We ran rev-vdW-DF2//r²SCAN+rVV10 on bis(ethylcyclopentadienyl)ruthenium adsorbed on a full inhibitor layer of aniline (bound by aniline → C6H6N* + ½ H2; 3.9 per nm²) on clean (100) facet of Cu (1.01 nm² cell) (remark: not checked against measurements; crowded by its periodic images) and found that its molecular adsorption energy (negative if bound) is -0.77 eV.
When bis(ethylcyclopentadienyl)ruthenium adsorbed on a full inhibitor layer of butanethiol (bound by BuSH → C4H9S* + H*; 0.7 per nm²) on dried amorphous SiO2, with strained, exposed Si and 1.4 free OH per nm² (1.45 nm² cell) is calculated with optB88-vdW//r²SCAN+rVV10 (remark: not checked against measurements; one patch of a glass that a learned potential made; the slab has a lower form), the molecular adsorption energy (negative if bound) is -1.14 eV.
We ran r²SCAN+rVV10 on HfCl4 adsorbed on a full inhibitor layer of phenol (bound by phenol → C6H5O* + ½ H2; 2.7 per nm²), less one molecule per cell, on clean (110) facet of W (1.48 nm² cell) (remark: not checked against measurements) and found that its molecular adsorption energy (negative if bound) is -2.73 eV.
We ran HSE06-D3(BJ)//r²SCAN+rVV10 on MoO2Cl2 adsorbed on a full inhibitor layer of aniline (bound by aniline → C6H6N* + H*; 1.7 per nm²) on bare amorphous HfO2 (1.19 nm² cell) (remark: not checked against measurements; one patch of a glass that a learned potential made) and found that its molecular adsorption energy (negative if bound) is -1.83 eV.
We ran rev-vdW-DF2//r²SCAN+rVV10 on tricarbonyl(trimethylenemethane)ruthenium adsorbed on a full inhibitor layer of CF3C2H4SH (bound by CF3C2H4SH → C3H4SF3* + ½ H2; 5.6 per nm²), less one molecule per cell, on clean TiN(100) surface (1.78 nm² cell) (remark: not checked against measurements; its electronic state is in doubt) and found that its molecular adsorption energy (negative if bound) is -0.47 eV.
We ran r²SCAN+rVV10 on bis(N,N'-diisopropylacetamidinato)cobalt adsorbed on clean (0001) facet of Ru (1.57 nm² cell) (remark: the adsorbed molecule has a nearly broken bond) and found that its molecular adsorption energy (negative if bound) is -4.34 eV.
We ran rev-vdW-DF2//r²SCAN+rVV10 on tetrakis(dimethylamido)hafnium adsorbed on a full inhibitor layer of aniline (bound by aniline + OH* → C6H6N* + H2O; 4.9 per nm²), less one molecule per cell, on wurtzite ZnO(0001) surface hydroxylated with 5.6 OH/nm² at bridging sites (1.44 nm² cell) (remark: not checked against measurements; the polar slab has an unscreened field) and found that its molecular adsorption energy (negative if bound) is -0.62 eV.
We ran rev-vdW-DF2//r²SCAN+rVV10 on H2O adsorbed on a full inhibitor layer of butylphosphonic acid (bound by BuPO3H2 → PC4H10O3* + ½ H2; 5.4 per nm²) on clean (0001) facet of Co (1.47 nm² cell) (remark: r2SCAN+rVV10 missed its lab check on layers' densities and losses) and found that its molecular adsorption energy (negative if bound) is 0.00 eV.